When W substituting for Si at an undissociated screw dislocation in cubic Si in Fd-3m (Burgers vector 1/2⟨110⟩, line along ⟨110⟩, core structure: glide set, reconstructed with a double period, one defect per 15.4 Å of line) is calculated with dielectric-dependent r2SCAN hybrid on r2SCAN geometries (remark: the same calculation in r2SCAN missed its lab check), the Eb to the dislocation (q = 0, Eb > 0 attractive) is 0.91 eV. We ran r2SCAN on an O atom (bonded to 2 In and 2 Zn at 1.97 to 2.18 Å) in a-In-Zn-O (cation ratio In:Zn = 2:1) (defect-free, melt-quenched sample 6) (remark: such values missed their lab check; a learned potential made the glass) and found that its ¹⁷O quadrupole coupling C_Q (eQV_zz/h) is -2.40 MHz and its quadrupolar asymmetry parameter ηQ is 0.71. When MgZnO2 (Pmc21) with 6.25% of the Mg sites occupied by Ce (1.3×10²¹ cm⁻³) (ordered-alloy model without spin-orbit coupling, periodic arrangement of neutral dopant atoms, undoped bulk r2SCAN cell dimensions) is calculated with TASK on r2SCAN geometries (remark: not checked against measurements), the Ce character of the CBM is 5.0 % and the energy of the minority-spin conduction band edge relative to the majority-spin edge is 0.037 eV. When an O atom (bonded to 3 Ga; 3.96 Å from the defect) at an O vacancy holding one H (charge +1; as H on metal; the missing O was bonded to 3 Ga; nearest metals Ga at 1.7 Å, Ga at 1.9 Å, Ga at 2.8 Å, Ga at 2.9 Å and Ga at 3.2 Å) in non-crystalline Ga2O3 is calculated with r2SCAN (remark: such values missed their lab check; a learned potential made the glass), the ¹⁷O quadrupole coupling C_Q (eQV_zz/h) is 7.44 MHz and the quadrupolar asymmetry parameter ηQ is 0.31. We ran PBEsol on a Ru vacancy in a stack of amorphous Al2O3 between Ru(0001) electrodes (4.2 Å inside the electrode from interface 1, at a site bonded to 12 Ru, 10.5×10¹³ per cm²) (remark: one site in one model; only its sign was checked against measurements) and found that its electron barrier shift (positive for an increase in effective work function) is 0.01 eV. When anatase-structured TiO2–SiO2 ordered as a (100) superlattice (fully relaxed P2/m cell, repeat of 2 + 2 cation layers) is calculated with PBEsol (remark: not checked against measurements), the lowest optical phonon frequency at q = 0 (48-atom cell, no non-analytic correction) is 97 cm⁻¹ and the ω_max(Γ) (optical modes, 48-atom cell, no LO-TO splitting) is 985 cm⁻¹. When an O vacancy near the interface of SiO2 on Si0.75Ge0.25(001) strained to Si (5.7 Å into the amorphous SiO2 from interface 1, total charge 0, reaction: Si-Si + HCl → Si-Cl + H-Si) is calculated with HISS + transition-state theory with a kT/h prefactor (remark: one path at one site in one model; an end point may not be fully relaxed; may include a change elsewhere in the stack; more than one step, with one saddle converged; the reactants have a lower arrangement; not checked against measurements), the log₁₀ of the forward reaction rate (s⁻¹) including zero-point energy at 125 °C is -4.3 and the log₁₀ of the forward reaction rate (s⁻¹) including zero-point energy at 400 °C is 3.0. We ran RPBE//rev-vdW-DF2 on the dissociation of adsorbed NH2 to adsorbed NH and H on Sc/Si-terminated ScSi(010) (unit cell with c < a < b) and found that its energy barrier for the surface reaction from the adsorbed initial state is 2.02 eV. When Si substituting for P at the In core of the Lomer edge dislocation in cubic InP in F-43m (Burgers vector 1/2⟨110⟩, line along ⟨110⟩, glide plane (001), core structure: 5/7 ring, one defect per 16.7 Å of line) is calculated with r2SCAN (remark: the crystal between the cell's cores is strongly sheared), the nearest-neighbour distance of Si in the bulk, charge state -1 is 2.53 angstrom and the Löwdin charge of Si in the bulk, charge state -1 is -0.29 e. When interstitial B at the (114)[1-10] symmetric tilt grain boundary in C11b MoSi2 (most stable interstitial site, one solute atom per 0.81 nm²) is calculated with r2SCAN (remark: not checked against measurements), the energy of the segregated solute minus that of the solute at an interstitial site in bulk MoSi2 is -1.37 eV. We ran r2SCAN on interstitial H in amorphous In2O3 (remark: a learned potential made the glass; the activation energy is too high, to judge by measurements) and found that its σ(Em) for long-range migration from the deepest site, over samples, q = +1 is 0.07 eV. We ran r2SCAN on an O vacancy next to 2 substitutional N on 2 neighboring O sites, near the interface of amorphous HfO2 on amorphous In2O3 (0.0 Å into the a-HfO2 from interface 1) (remark: one site in one model; one charge is only metastable; involves a charge at which two N have bonded as N2 or its anion; the defect moves or rebonds away from this site; includes a wider rearrangement of the stack; the same calculation in HSE06 missed its lab check) and found that its E(+3/+2) − EV, with EV of amorphous In2O3 is 1.62 eV, its E(+2/+1) − EV, with EV of amorphous In2O3 is 2.14 eV and its E(+2/0) − EV, with EV of amorphous In2O3 is 1.70 eV. We ran RPBE on rescaled r2SCAN geometries on a freestanding [100]-oriented nanowire, 2.05 nm in diameter, of tetragonal TaP in I41md (70-atom Ta35P35 repeat unit) (remark: not checked against measurements; partly reconstructed from the ideal cut) and found that its per-atom excess energy E_exc vs. bulk (0 K) is 0.435 eV per atom and its excess energy normalized by the nominal surface area at 0 K is 2.24 J/m². We ran r2SCAN on a P vacancy with added F near the interface of Al2O3 on In-terminated InP(001) (2.0 Å into the InP from interface 1, the upper cation-terminated (001) face of InP against Al2O3) (remark: one site in one model; includes a wider rearrangement of the stack; its depth differs with its charge; not checked against measurements) and found that its F binding energy at fixed charge state q = +1 (free-atom reference, positive = bound) is 4.44 eV, its F binding energy at fixed charge state q = 0 (free-atom reference, positive = bound) is 5.49 eV, its binding energy with respect to free atomic fluorine for a mid-gap Fermi level in InP (positive means favourable) is 5.12 eV and its binding energy relative to an isolated F atom with the Fermi level at the conduction band minimum of InP (positive = bound) is 5.48 eV. When the etch step (*Ge)2(*GeH)Ge(SH) + HF(g) + H2O(g) → (*Ge)(*GeH)GeF(SH) + *GeH + H2O(g) (HF breaking the Ge-Ge back bond, with H2O as the proton's relay) on Ge(100)-(2×1) with mixed SH/H termination, one SH and one H on every dimer, all SH on a common side of the row (one Ge atom whose starting neighbours are S at 2.26, Ge at 2.45, Ge at 2.46 and Ge at 2.50 Å, A = 1.28 nm²) is calculated with RPBE//r2SCAN+rVV10 (remark: not checked against measurements; a better way to the gas may need less), the E_des(product) is -0.01 eV. We ran binary-encounter-Bethe (BEB) theory on G0W0 levels//ωB97X-D3(BJ) on gaseous LiCl (name: lithium chloride) (remark: this method missed its lab check) and found that its peak total electron-impact ionisation cross-section is 6.48 Å².